{"compound": "γ-GeN₄Si₂", "method": "r²SCAN", "energy of mixing from Si3N4 and Ge3N4 in the Fd-3m structure [meV/atom]": -39.96}